Simulation summary

HSE06 run on orthorhombic Cd2HgMgS4 [Pmm2, no. 25] finished: E_f = -0.85 eV per atom